Calculated properties

(001)-oriented GeMgN₂ surface (space group P2₁/c, no. 14), 8.3 Å thin film by HSE12 (remark: doubtful: it includes the strain energy of another functional's geometry) => γ_surf 2.07 J/m^2
(110)-oriented Cu₂F₆La surface (space group C2/m, no. 12), 11.1 Å thin film by HSE06 (remark: doubtful: it includes the strain energy of another functional's geometry) => γ_surf 0.28 J/m^2
(110)-oriented CdHg₂Te₃ surface (space group F222, no. 22), 6.0 Å thin film by r²SCAN => γ_surf -0.19 J/m^2
(010)-oriented CFe₂Sc₂Sn₂ surface (space group C2/m, no. 12), 6.7 Å thin film by vdW-DF (remark: doubtful: it includes the strain energy of another functional's geometry) => γ_surf 1.36 J/m^2
(100)-oriented HgS surface (space group P4₂/mnm, no. 136), 14.3 Å thin film by HSE06 (remark: doubtful: it includes the strain energy of another functional's geometry) => γ_surf 0.12 J/m^2
(101)-oriented Ga₃Nb₄V surface (space group I4/mcm, no. 140), 4.4 Å thin film by PBEsol => γ_surf 2.21 J/m^2
(110)-oriented AlCo₂W surface (space group P4/mmm, no. 123), 5.7 Å thin film by SOGGA (remark: doubtful: it includes the strain energy of another functional's geometry) => γ_surf 3.20 J/m^2
(101̄0)-oriented Mn₃Ni surface (space group P6₃/mmc, no. 194), 4.3 Å thin film by MEAM (force field) => γ_surf 1.53 J/m^2
(100)-oriented HfNbSn surface (space group I4/mmm, no. 139), 8.0 Å thin film by r²SCAN => γ_surf 2.05 J/m^2
(110)-oriented CoGaRuV surface (space group F4̄3m, no. 216), 8.2 Å thin film by MACE-MPA-0 (machine-learned potential) => γ_surf 1.96 J/m^2
SrMg2PtGa (space group I4mm), (100) surface, 8.7 Å film by PBEsol => γ_surf 0.92 J/m^2
(101̄0)-oriented LaNiP₂Sc surface (space group P6₃mc, no. 186), 10.4 Å thin film by r2SCAN+rVV10 (remark: doubtful: it includes the strain energy of another functional's geometry) => γ_surf 2.04 J/m^2
(101̄0)-oriented Ga₂Y₃Zn surface (space group P3̄m1, no. 164), 8.6 Å thin film by PBEsol => γ_surf 1.28 J/m^2
MgSc4Al5 (space group P4/mmm), (101) surface, 6.2 Å film by r²SCAN => γ_surf 1.43 J/m^2
(101)-oriented AgI₂Tl surface (space group I4/mcm, no. 140), 11.1 Å thin film by TM (remark: doubtful: it includes the strain energy of another functional's geometry) => γ_surf 0.17 J/m^2
(101̄0)-oriented Cu₂Ti surface (space group P6/mmm, no. 191), 14.5 Å thin film by r²SCAN => γ_surf 2.30 J/m^2
(100)-oriented Si₂Ta₂Ti surface (space group P4/mbm, no. 127), 6.6 Å thin film by PBEsol => γ_surf 3.09 J/m^2
(010)-oriented Ga₂IrLa₅ surface (space group Pbam, no. 55), 6.0 Å thin film by r2SCAN+SOC (remark: doubtful: it includes the strain energy of another functional's geometry) => γ_surf 0.83 J/m^2
(112̄0)-oriented SiSrZn surface (space group P6₃/mmc, no. 194), 8.5 Å thin film by PET-OMAD-S (machine-learned potential) => γ_surf 1.03 J/m^2
(110)-oriented CrF₆NaRb₂ surface (space group Fm3̄m, no. 225), 11.9 Å thin film by HSE06 => γ_surf 0.45 J/m^2
(100)-oriented Ag₂Al surface (space group C2/m, no. 12), 9.9 Å thin film by PBEsol => γ_surf 1.17 J/m^2
(001)-oriented LaO₃Ti surface (space group C2/m, no. 12), 11.7 Å thin film by HSE06 (remark: doubtful: it includes the strain energy of another functional's geometry) => γ_surf 1.45 J/m^2
(100)-oriented CaSi₂Zn₂ surface (space group I4/mmm, no. 139), 8.3 Å thin film by r2SCAN+D3(BJ)-ATM => γ_surf 1.10 J/m^2
(110)-oriented Ga₂GeTe surface (space group I4̄2d, no. 122), 8.4 Å thin film by LDA (remark: doubtful: it includes the strain energy of another functional's geometry) => γ_surf 0.67 J/m^2
(100)-oriented AsBa₂MgSb surface (space group Cmc2₁, no. 36), 4.7 Å thin film by HSE06 => γ_surf 0.51 J/m^2
MnRhPtAl (space group F-43m), (110) surface, 4.3 Å film by PBEsol => γ_surf 1.90 J/m^2
Sc3RuRh2Ga3 (space group P-62m), (10-10) surface, 12.6 Å film by HSE06 (remark: doubtful: it includes the strain energy of another functional's geometry) => γ_surf 1.70 J/m^2
Ag5Cu2 (space group I4/mmm), (101) surface, 11.3 Å film by PET-MAD-S 1.6 (machine-learned potential) => γ_surf 1.19 J/m^2
(112̄0)-oriented Ga₂HfPt₄Y surface (space group P6̄m2, no. 187), 4.3 Å thin film by PBEsol => γ_surf 1.63 J/m^2
(101̄0)-oriented Ge₂Ni₃Pd₃Si surface (space group P6̄2m, no. 189), 5.4 Å thin film by r²SCAN => γ_surf 1.57 J/m^2
SnGe4Te5 (space group Cm), (010) surface, 4.2 Å film by rev-vdW-DF2 (remark: doubtful: it includes the strain energy of another functional's geometry) => γ_surf 0.31 J/m^2
(110)-oriented Co₂CuZr₃ surface (space group P4/mmm, no. 123), 4.5 Å thin film by PBEsol => γ_surf 1.61 J/m^2